First-principles data

When the F-transfer step from adsorbed IrF$_{6}$ to the Ir(211) surface, IrF$_{6}$* → IrF$_{5}$* + F* is calculated with rev-vdW-DF2, the Ir-F bond length in the transition state (breaking bond) is 2.19 Å, the magnitude of the imaginary frequency at the transition state in the rigid-slab approximation is 11 cm⁻¹, the q$_{ads}$(TS), net Bader charge is -1.33 e and the zero-point energy contribution to the forward activation barrier is -0.01 eV.